Simulation summary

With DFT-r2SCAN, we obtain for Sc$_{4}$InY$_{2}$As$_{7}$ (space group #166) (4.5 GPa) a density of states within about 0.4 eV of the Fermi energy of 0.149 states/eV per atom. Calculations on Zr3Ta5N6 (space group C2/m) with AM05 yield a density of states within about 0.4 eV of the Fermi energy of 0.451 states/eV per atom. With DFT-PBEsol, we obtain for Ru$_{6}$Ag$_{6}$CuNi$_{3}$ (space group #42) a density of states within about 0.4 eV of the Fermi energy of 1.039 states/eV per atom. With DFT-r2SCAN, we obtain for Sr$_{3}$MnN$_{3}$ (space group #176) (biaxial ε$_{∥}$ = +0.5%, (0001) plane) a density of states within about 0.4 eV of the Fermi energy of 0.404 states/eV per atom, a largest atomic spin magnetic moment of 1.395 μ_B, a total energy per atom referenced to zero strain of 0.119 meV/atom and a ⟨σ$_{∥}$⟩ (tension positive) of 0.531 GPa. Calculations on Ni2In-type Mn$_{2}$Sn (spin polarization neglected) with WC yield a density of states within about 0.4 eV of the Fermi energy of 2.211 states/eV per atom. Calculations on Mn$_{3}$Pt$_{4}$Ni (space group #65) (under uniaxial strain of +3.6% in the [100] direction) with DFT-r2SCAN yield a density of states within about 0.4 eV of the Fermi energy of 0.571 states/eV per atom and a largest atomic spin magnetic moment of 3.928 μ_B. Calculations on LaY3Ag4O4 (space group I4mm) (-2% biaxial strain in the (100) plane) with DFT-PBEsol yield a density of states within about 0.4 eV of the Fermi energy of 0.210 states/eV per atom, a total energy per atom referenced to zero strain of 8.281 meV/atom and a ⟨σ$_{∥}$⟩ (tension positive) of -3.592 GPa. With DFT-r2SCAN, we obtain for LaMnSiN (space group P4/nmm) (no spin) a density of states within about 0.4 eV of the Fermi energy of 0.616 states/eV per atom and an energy referenced to the solution from a ferromagnetic initial guess of 492.7 meV per Mn atom. With AM05, we obtain for Ni$_{3}$AgIn$_{4}$ (space group #123) (P4/mmm atomic arrangement with 33% mixed pairs) a density of states within about 0.4 eV of the Fermi energy of 0.432 states/eV per atom and a configurational energy (Im$\bar{3}$m ordering taken as zero) of -31.97 meV/atom. Calculations on Ge7Si6C3 (space group R3m) (at 12 GPa) with rSCAN yield a density of states within about 0.4 eV of the Fermi energy of 0.118 states/eV per atom. With revTPSS, we obtain for In$_{4}$Al$_{2}$N$_{3}$As$_{3}$ (space group #156) a density of states within about 0.4 eV of the Fermi energy of 0.117 states/eV per atom. Calculations on FeRh2Ge (space group I4/mmm) (spins up-up-down) with DFT (LDA) yield a density of states within about 0.4 eV of the Fermi energy of 1.060 states/eV per atom, a spin polarisation near the Fermi level of -11.18 %, a largest atomic spin magnetic moment of 2.713 μ_B and a ΔE vs. the FM-start solution of 62.86 meV per Fe atom. With DFT (LDA), we obtain for CrWN$_{2}$ (space group #160) (↑↑↓ spin order) a density of states within about 0.4 eV of the Fermi energy of 0.569 states/eV per atom, a spin polarisation near the Fermi level of -9.13 % and a largest atomic spin magnetic moment of 1.787 μ_B. Calculations on Co$_{5}$Al$_{6}$ (space group #71) (+1.6% strain along the [100] axis, no transverse cell relaxation) with r2SCAN-L yield a density of states within about 0.4 eV of the Fermi energy of 0.443 states/eV per atom. With vdW-DF3-opt1, we obtain for Li$_{3}$MgRh$_{4}$Zn$_{4}$ (space group #8) a density of states within about 0.4 eV of the Fermi energy of 0.464 states/eV per atom. Measurements on Co (phase not stated) find an ordered moment of 1.71 μB (for Co, spin moment, 3d plus 4s, neutron diffraction). Calculations on dhcp Co (space group P63/mmc) (spins ferromagnetic) with WC yield a density of states within about 0.4 eV of the Fermi energy of 1.002 states/eV per atom, a spin polarisation near the Fermi level of -54.42 % and a largest atomic spin magnetic moment of 1.610 μ_B. With DFT-PBEsol, we obtain for YRu4Si6 (space group I-42m) a density of states within about 0.4 eV of the Fermi energy of 0.366 states/eV per atom. With DFT-PBEsol, we obtain for BaMgInGa$_{2}$ (space group #22) a density of states within about 0.4 eV of the Fermi energy of 0.346 states/eV per atom. With DFT-PBEsol, we obtain for TaCo6Ag5 (space group Cmmm) a density of states within about 0.4 eV of the Fermi energy of 1.218 states/eV per atom, a spin polarisation near the Fermi level of -68.92 % and a largest atomic spin magnetic moment of 1.283 μ_B. Calculations on ordered Hf$_{0.5}$Zr$_{0.5}$NbGa (space group #107) with MS2 yield a density of states within about 0.4 eV of the Fermi energy of 0.762 states/eV per atom. Calculations on Sn2MnTe4 (space group C2/m) (spins up-up-down) with DFT-r2SCAN yield a density of states within about 0.4 eV of the Fermi energy of 0.414 states/eV per atom, a spin polarisation near the Fermi level of 0.92 %, a largest atomic spin magnetic moment of 4.179 μ_B and a relative total energy (ferromagnetic start = 0) of -3.215 meV per Mn atom. With vdW-DF-cx, we obtain for NbMoSeTe$_{3}$ (space group #187) (under uniaxial strain of -2.25% in the [1$\bar{1}$00] direction) a density of states within about 0.4 eV of the Fermi energy of 0.564 states/eV per atom. Calculations on YNi$_{4}$B (space group #191) with vdW-DF2 yield a density of states within about 0.4 eV of the Fermi energy of 0.564 states/eV per atom. With optB88-vdW, we obtain for CaCu$_{2}$O$_{3}$ (space group #59) (under uniaxial strain of -1.5% in the [100] direction) a density of states within about 0.4 eV of the Fermi energy of 0.296 states/eV per atom, a total energy per atom referenced to zero strain of 1.389 meV/atom and a uniaxial stress σ (positive in tension) of -2.386 GPa.